Calculated properties

## O-site N dopant in low-density a-InGaZnO₄ (5.53 g/cc), at an O site originally bonded to Ga at 1.88 Å, Zn at 1.96 Å, Zn at 2.03 Å, Zn at 2.12 Å, Fermi level at the conduction band minimum, against ½N2 and ½O2
DD-PBE0 results
remark: a learned potential made the glass; not checked against measurements, and a related check on crystals missed; a single hole may be bound too weakly; one site in one model; includes a lasting rearrangement of the glass
formation energy of the defect in the 0 charge state: 4.65 eV

## adsorbed atomic Ir on Si-terminated IrSi(011) (cell with b < a < c)
rev-vdW-DF2 results
remark: this method missed its lab check
formation energy with respect to Ir(s): 1.20 eV

## CH adsorbed on Cu(111)
r²SCAN+rVV10//rev-vdW-DF2 results
remark: the same calculation in rev-vdW-DF2 missed its lab check
formation energy relative to CH₄(g) and H₂(g): 2.43 eV

## SiIOC(CH₃)(CHC(CH₃)(O)) surface species on Co/Si-terminated CoSi₂(110)
RPBE//rev-vdW-DF2 results
remark: the same calculation in rev-vdW-DF2 missed its lab check
formation energy referenced to gas-phase CH₄, H₂O, SiH₄, HI and H₂: 5.00 eV

## Al(CH₃CH(CH₂)CH₃)F bound to the Al termination of Al₃Ta(110)
RPBE//rev-vdW-DF2 results
remark: the same calculation in rev-vdW-DF2 missed its lab check
E_f (vs. Al(s), CH₄(g), HF(g), H₂(g)): 1.40 eV

## B2* on Al-terminated Al₃Ti(110)
r²SCAN+rVV10//rev-vdW-DF2 results
remark: the same calculation in rev-vdW-DF2 missed its lab check
formation energy relative to BH₃(g) and H₂(g): -1.39 eV

## N on O's site in amorphous In-Ga oxide (In:Ga = 1:1), at an O site originally bonded to Ga at 2.02 Å, In at 2.09 Å, In at 2.17 Å, In at 2.33 Å, Fermi level at the conduction band minimum, against ½N2 and ½O2
DFT-HSE06 results
remark: a learned potential made the glass; not checked against measurements, and a related check on crystals missed; one site in one model
formation energy of the defect in the +1 charge state: 6.01 eV
formation energy of the defect in the -1 charge state: 3.08 eV

## CCHCHCHCHC on Ru(101̄1)
optB88-vdW//rev-vdW-DF2 results
remark: the same calculation in rev-vdW-DF2 missed its lab check
formation energy relative to CH₄(g) and H₂(g): 4.46 eV